* HfSSe in P2/m, sheet, 2 layers: LDA electron effective mass 0.33 m_e
* cubic MgZnSc4S8 in F-43m, No. 216: mBJ electron effective mass 0.53 m_e
* Mg2CdZn2S5 in R3m: r²SCAN+SOC electron effective mass 0.23 m_e
* rhombohedral Ga3Al2PAs4 in R3m, No. 160: PBE electron effective mass 0.06 m_e
* orthorhombic BiOBr in Pnma, No. 62: r2SCAN electron effective mass 0.59 m_e
* Cs3KCl2I2 in I4/mmm: r2SCAN electron effective mass 0.41 m_e
* monoclinic Ga6Sb4AsP in Cm, No. 8: r²SCAN+D3(BJ)-ATM electron effective mass 0.04 m_e
* tetragonal HfZr5Si2O16 in I-4m2, No. 119: PBEsol electron effective mass 2.37 m_e
* monoclinic MgZn3Sn2Si2N8 in C2, No. 5: PBE electron effective mass 0.19 m_e
* monoclinic MoW2S6 in Cm, No. 8: PBE (remark: doubtful) electron effective mass 0.51 m_e
* Ga2Al4AsP2Sb3 in Pm: PBEsol electron effective mass 0.11 m_e
* monoclinic Sb4SSe3Te2 in Cm, No. 8, free-standing 2D crystal, thickness of 2 layers: rev-vdW-DF2 (remark: doubtful) electron effective mass 0.11 m_e